First-principles data

crystal; space group; case; theory; remark; result
tetragonal BaHg2As2; I4/mmm; -1.2% [110] uniaxial strain; DFT (PBEsol); -; "density of states N(E) averaged over approximately EF ± 0.2 eV 0.373 states/eV per atom; strain energy Es 0.374 meV atom⁻¹; uniaxial stress σ (positive in tension) -0.433 GPa"
hexagonal Ta3GeS4O; P-6m2; -; DFT (PBE); -; density of states N(E) averaged over approximately EF ± 0.2 eV 0.366 states/eV per atom
NaSn3; Pm-3m; -; LDA (VWN); doubtful; "density of states N(E) averaged over approximately EF ± 0.2 eV 0.433 states/eV per atom; mean Fermi speed 7.002 10⁵ m/s"
orthorhombic WTiO4; Cmmm; under 6 GPa; DFT (PBE); -; density of states N(E) averaged over approximately EF ± 0.2 eV 0.574 states/eV per atom
orthorhombic Ti3Pt3Ga2B; Amm2; -; DFT (r2SCAN); -; density of states N(E) averaged over approximately EF ± 0.2 eV 0.741 states/eV per atom
rhombohedral Cd2PF; R-3m; under 2.5 GPa; DFT (PBEsol); doubtful; density of states N(E) averaged over approximately EF ± 0.2 eV 0.037 states/eV per atom
PtPdGe2; Pmc21; +1% uniaxial strain along [001]; DFT (PBE); -; density of states N(E) averaged over approximately EF ± 0.2 eV 0.274 states/eV per atom
trigonal Ga2Al2N3As; P3m1; with the lattice vectors of Ga2Al2N3P; DFT (PBEsol); -; density of states N(E) averaged over approximately EF ± 0.2 eV 0.159 states/eV per atom
hexagonal Hf2S; P63/mmc; biaxially strained by +1.5% in the (11-20) plane; PW91; -; density of states N(E) averaged over approximately EF ± 0.2 eV 0.447 states/eV per atom
rhombohedral RhCo; R-3m; under 4.5 GPa; DFT (LDA); -; "density of states N(E) averaged over approximately EF ± 0.2 eV 1.538 states/eV per atom; mean Fermi speed 3.879 10⁵ m/s; spin polarisation near the Fermi level 0.34 %; maximum local spin moment 1.122 μ_B"
trigonal MnVP2; P-3m1; -; vdW-DF-cx; -; "density of states N(E) averaged over approximately EF ± 0.2 eV 0.753 states/eV per atom; mean Fermi speed 2.469 10⁵ m/s; spin polarisation near the Fermi level -1.04 %; maximum local spin moment 1.706 μ_B"
orthorhombic LaAu2; Imma; -; DFT (r2SCAN); -; density of states N(E) averaged over approximately EF ± 0.2 eV 0.752 states/eV per atom